Simulation summary

Calculations on GdAuSn (space group Pnma) with r2SCAN yield a shear modulus G of 41 GPa and a Young modulus of 107 GPa.
With r²SCAN+rVV10, we obtain for HgIn₂S₄ thiospinel a shear modulus G of 22 GPa and a Young modulus of 61 GPa.
With r2SCAN, we obtain for MoNiSi (space group Cmcm, #63) a shear modulus G of 148.8 GPa and a Young modulus of 376 GPa.
With r2SCAN, we obtain for Zr₂WNiSi₂ (space group P6̄2m, #189) a shear modulus G of 89 GPa and a Young modulus of 228 GPa.
With r2SCAN, we obtain for Y₂Se₃ (space group Pnma, #62) (no spin) a shear modulus G of 37 GPa and a Young modulus of 95 GPa.
Calculations on CaPb(BO₃)₂ (space group R3̄, #148) with r2SCAN yield a shear modulus G of 54 GPa and a Young modulus of 139 GPa.
With r²SCAN+U, we obtain for CoHfF₆ (space group R3̄, #148) a shear modulus G of 22.3 GPa and a Young modulus of 42 GPa.
Calculations on Mg₈O₇(OH)₂ (space group P1̄, #2) with r²SCAN+rVV10 yield a shear modulus G of 99 GPa and a Young modulus of 240 GPa.
With PBE, we obtain for Zr3Mo2Si3 (space group P63/mcm) (no spin) a shear modulus G of 81 GPa and a Young modulus of 208 GPa.
With r²SCAN+rVV10, we obtain for Tl₂AgVS₄ (space group C2/c, #15) a shear modulus G of 7 GPa and a Young modulus of 19 GPa.
Calculations on Y₃Sc₂Al₅B₂₀ (space group Cmmm, #65) with r2SCAN yield a shear modulus G of 157 GPa and a Young modulus of 368 GPa.
With r2SCAN, we obtain for Cs6BiTeF (space group F-43m) a shear modulus G of 7 GPa and a Young modulus of 18 GPa.